compound; space group; system; method; remark; minimum optical phonon frequency ω_min at the Γ point (imaginary modes negative) [cm⁻¹]
tetragonal Hf2CN; P4/mmm; under biaxial strain of -1.6% in the (001) plane; GGA-PBEsol; -; 161.7
NaAuClBr; R3m; -; GGA-PBE; -; 15.23
hexagonal Pd6GeSi2; P-6; -; MACE-MPA-0 (machine-learned potential); -; 55.47
rhombohedral BaPbF4; R-3m; -; SevenNet-l3i5 (machine-learned potential); -; 29.32
trigonal Cd6S3Se2Te; P31m; -; GGA-PBE; -; 37.28
WC-type CrC; P-6m2; under biaxial strain of -3% in the (0001) plane; GGA-PBE; -; 584.1
rhombohedral WV6N7; R-3; -; PET-OMat-S (machine-learned potential); -; -105.1
monoclinic InAg7S4; C2/m; -; GGA-PBEsol; -; 25.02
hexagonal SiO2; P6222; +3% biaxial strain in (10-10), no Poisson relaxation; Vashishta (force field); -; -71.54
monoclinic Ti3PdSi4; Pm; -; MACE-MPA-0 (machine-learned potential); -; 75.89
tetragonal BiCuSeO; P4/nmm; pressurized to 4 GPa; GGA-PBE; -; 56.41
ZrSiTe; -; ultrathin sheet; PET-MAD-S 1.6 (machine-learned potential); -; 64.11
tetragonal Sn5S3Te2; I4/mmm; -; SevenNet-0 (machine-learned potential); -; -109.2
tetragonal Hf3ZrC4; P4/mmm; fixed Hf3TiC4 cell; GGA-PBEsol; -; 117.5
cubic AlNbMo2; Fm-3m; -; MACE-MPA-0 (machine-learned potential); -; 47.48
tetragonal BaCaSn2O6; P4/mmm; -; SevenNet-0 (machine-learned potential); -; -132.3
tetragonal RbN2; I4/mmm; -; r²SCAN; -; 172.8
tetragonal CoAgAl2; P4/mmm; uniaxially strained by -1% along [001]; GGA-PBEsol; -; 93.78
SrB6; Pm-3m; -2.4% uniaxial strain along [110]; PET-OMAD-S (machine-learned potential); -; 172.6
tetragonal NbRu; -; uniaxially strained by -0.5% along [110]; SevenNet-0 (machine-learned potential); -; -41.57
hexagonal LaCu2; P6/mmm; -; r²SCAN; -; 107.5
BaPd2Bi2; P4/mmm; -; MACE-MPA-0 (machine-learned potential); doubtful: it relaxed to a cell whose proportions differ from the given one's by over 8%; 50.75
rhombohedral InBPSb; R3m; -; PET-OMAD-S (machine-learned potential); -; 75.45
cubic LaAlO3; -; under biaxial strain of -1% in the (111) plane; GGA-PBEsol; -; 150.5